{"formula": "In2GaAlAs4", "sg": "Pmm2", "case": "Cd substituting for Ga, 1 in 4", "xc": "DFT-LDA", "remark": "doubtful", "substitution energy [eV]": 0.88}
{"formula": "tetragonal Sn3Pb3Ca2", "sg": "P-4m2, #115", "xc": "GGA-PBE", "volume [Å³/atom]": 29.0}
{"formula": "B1 potassium hydride", "case": "(110) facet, 7.9 Å thick film", "xc": "GGA-PBEsol", "surface energy [J/m2]": 0.33}
{"formula": "cubic Ru2Zr4N", "sg": "Fd-3m, #227", "xc": "PET-OMat-S+D3(BJ) (machine-learned potential)", "energy of formation [eV/atom]": -0.91}
{"formula": "cubic Ag2O", "sg": "Pn-3m", "case": "(111) surface, 8.1 Å film", "xc": "GGA-PBEsol", "electron affinity [eV]": 4.58}
{"formula": "rhombohedral NiCdSe2", "sg": "R3m, #160", "case": "(11-20) facet, 4.1 Å thick film", "xc": "GGA-PBEsol", "remark": "doubtful: it includes the strain energy of another functional's geometry", "surface energy [J/m2]": 0.35}
{"formula": "In4TeSe2S", "sg": "P3m1", "case": "Al substituting for In (site 1 of 4), 1 in 16", "xc": "PBE+D3(BJ)", "lattice constant a [Å]": 4.041, "lattice constant c [Å]": 16.68, "mean distance from the doped site to its 4 nearest neighbours [Å]": 2.525, "change in volume per atom [%]": -1.012}
{"formula": "orthorhombic NbTiSiGe", "sg": "Pmmn, #59", "xc": "PET-OMat-S (machine-learned potential)", "volume [Å³/atom]": 16.0}
{"formula": "orthorhombic Sn2GeSiO8", "sg": "Pmmm, #47", "xc": "MACE-MPA-0+D3(BJ) (machine-learned potential)", "elastic Debye temperature [K]": 661.0}
{"formula": "trigonal Sn2CuAu", "sg": "P-3m1, #164", "xc": "GGA-PBEsol", "elastic constant C44 [GPa]": 43.57}
{"formula": "calcite-type manganese carbonate", "xc": "r2SCAN+rVV10", "calculated widest gap near the Fermi level [eV]": 3.428, "calculated gap between filled and empty levels [eV]": 3.428}
{"formula": "orthorhombic titanium monoselenide (TiSe)", "sg": "Pnma, #62", "case": "(001) facet, 12.5 Å thick film", "xc": "DFT-LDA", "calculated band gap [eV]": 0.00}